DFT results

GGA-PBE predicts that a neutral aluminum monovacancy (VAl) in MoSi2-type OsAl2 (27-atom supercell at -1.6% (001) epitaxial strain) has an average outward displacement of the defect's nearest neighbors of -0.018 angstrom and a greatest distance moved by any host atom of 0.174 angstrom.
SevenNet-l3i5 (machine-learned potential) predicts that the (1 1 1) L12 AuCu3 surface (8.6 Å slab) has a surface energy of 1.12 J/m².
r²SCAN predicts that ordered Sn0.25Ge0.75Se in Pm-3m, no. 221 has a volume of 23.6 Å³ per atom.
r²SCAN predicts that the (0 1 0) Ge2BiSbTe5 surface in Cm, no. 8 (12.1 Å slab) has an average nearest-neighbor distance of 2.793 angstrom, a z_max − z_min of the slab's atomic positions of 9.757 angstrom and a minimum interatomic distance of 2.719 angstrom.
PBE+D3(BJ) gives 1T-HfSe2 in P-3m1 a calculated largest gap near EF of 0.319 eV and a calculated HOMO-LUMO energy gap ΔEHL of 0.319 eV. Measurements on it find a band gap of 1.13 eV.
revPBE predicts that a neutral ruthenium monovacancy (VRu) in L12 NbRu3 in Pm-3m, no. 221 (32-atom supercell) has a DOS within ~0.4 eV of EF of 1.123 states/eV per atom.
GGA-PBE predicts that the (10-11) surface of SiSn in R-3m (14.3 Å film, hydrogen-capped) (remark: doubtful) has a work function of 3.82 eV.
GGA-PBEsol predicts that the (11-20) Au2CuSn3 surface in R-3c, no. 167 (3.7 Å slab) has a work function of 4.37 eV.
GGA-PBE predicts that the (0 1 0) BaSeS surface in Cc, no. 9 (9.9 Å slab) has an IP of 4.37 eV.
PBE0@PBE gives the (1 1 0) β-cristobalite SiO2 surface in I-42d, no. 122 (8.9 Å slab) a conduction band minimum below the vacuum level of 3.70 eV. In the lab, SiO2 (amorphous) shows an electron affinity of 0.9 eV (298 K).
DFT-LDA predicts that ordered Ta1.5Nb0.5WC3 in P-62m, no. 189 has a DOS within ~0.4 eV of EF of 0.588 states/eV per atom and a ΔE_mix vs. P-6m2 TaNbC2 and P-6m2 TaWC2 of 11.75 meV/atom.
PBE+D3(BJ) gives a nanosheet of Ta2MoReS8 in Cm, no. 8 (2-layer) a cleavage energy of 0.58 J/m².